{"formula": "BeZn3S4", "sg": "P-43m", "xc": "r²SCAN", "enthalpy of formation [eV atom⁻¹]": -1.03}